glassy InGaZnO4, In atom (bonded to 6 O; 3.58 Å from the defect) at an O vacancy (charge 0; the missing O was bonded to 3 In and 1 Ga; nearest metals In at 1.7 Å, In at 2.2 Å, Ga at 2.2 Å, In at 2.3 Å and Ga at 3.5 Å) | r²SCAN (remark: not checked against measurements; a learned potential made the glass; it may ionize in a larger cell; with the core hole its sign may differ) | initial-state In 1s binding-energy shift (relative to its element's mean in the defect-free film) -0.04 eV | initial-state In 1s binding-energy shift (relative to the same atom without the defect) 0.14 eV